Simulation summary

r²SCAN+D3(BJ) run on CuRhF4 (space group Cmmm) finished: density = 5.608 g/cc, average nearest-neighbor distance = 1.986 angstrom, lattice parameter a = 6.528 angstrom, b-axis length = 6.629 angstrom, c lattice constant = 3.317 angstrom, average nearest-neighbor distance at the 6-coordinate Cu site = 2.068 angstrom
r²SCAN run on Fe4Si3Ge (space group Im-3m) finished: density = 7.505 g/cc, average nearest-neighbor distance = 2.391 angstrom, lattice parameter a = 5.521 angstrom, average nearest-neighbor distance around Si (CN = 8) = 2.391 angstrom, average nearest-neighbor distance around Ge (CN = 8) = 2.391 angstrom
r²SCAN run on Cu2ZrBi2 (space group P-3m1) finished: density = 8.784 g/cc, average nearest-neighbor distance = 2.724 angstrom, lattice parameter a = 4.376 angstrom, c lattice constant = 7.252 angstrom, average nearest-neighbor distance at the 7-coordinate Bi site = 2.996 angstrom
r²SCAN run on AlNb2B6 (space group P6/mmm) finished: density = 5.726 g/cc, average nearest-neighbor distance = 1.968 angstrom, lattice parameter a = 5.284 angstrom, c lattice constant = 3.331 angstrom, average nearest-neighbor distance at the 12-coordinate Al site = 2.409 angstrom
r²SCAN run on TiRh7 (space group Fm-3m) finished: density = 11.55 g/cc, average nearest-neighbor distance = 2.693 angstrom, lattice parameter a = 7.617 angstrom, average nearest-neighbor distance at the 12-coordinate Rh site = 2.693 angstrom
r²SCAN run on TaNb3Mn2 (space group Fmm2) finished: density = 9.668 g/cc, average nearest-neighbor distance = 2.615 angstrom, lattice parameter a = 5.098 angstrom, b-axis length = 8.737 angstrom, c lattice constant = 8.784 angstrom, average nearest-neighbor distance around Nb (CN = 15) = 3.033 angstrom
r²SCAN run on MgYIr4 (space group F-43m) finished: density = 14.26 g/cc, average nearest-neighbor distance = 2.774 angstrom, lattice parameter a = 7.435 angstrom, average nearest-neighbor distance at the 6-coordinate Ir site = 2.629 angstrom
r²SCAN run on LaNi2Ga (space group P63/mmc) finished: density = 7.422 g/cc, average nearest-neighbor distance = 2.538 angstrom, lattice parameter a = 4.179 angstrom, c lattice constant = 9.646 angstrom, average nearest-neighbor distance at the 2-coordinate La site = 2.815 angstrom
PBEsol run on AgPt2Cu (space group Pmmm) finished: density = 16.02 g/cc, average nearest-neighbor distance = 2.679 angstrom, lattice parameter a = 2.742 angstrom, b-axis length = 3.826 angstrom, c lattice constant = 5.552 angstrom, average nearest-neighbor distance at the 12-coordinate Ag site = 2.765 angstrom
r²SCAN+D3(BJ) run on HfSnPtSe6 (space group Cm) finished: density = 7.334 g/cc, average nearest-neighbor distance = 2.586 angstrom, lattice parameter a = 19.04 angstrom, b-axis length = 3.765 angstrom, c lattice constant = 6.104 angstrom, interaxial angle β in the conventional cell = 90.34 degrees
HSE06 run on Cu2MgSiS4 (space group Pc) finished: density = 3.359 g/cc, average nearest-neighbor distance = 2.220 angstrom, lattice parameter a = 6.214 angstrom, b-axis length = 6.545 angstrom, c lattice constant = 9.719 angstrom, interaxial angle β in the conventional cell = 129.7 degrees [observed: Cu2MgSiS4 (orthorhombic, Pmn21): density 3.392 g/cm³ (from X-ray cell)]
rVV10 run on Sn2SSeTe2 (space group R3m) finished: density = 5.756 g/cc, average nearest-neighbor distance = 2.939 angstrom, lattice parameter a = 4.083 angstrom, c lattice constant = 36.18 angstrom, average distance from the Sn site to its first coordination shell = 2.927 angstrom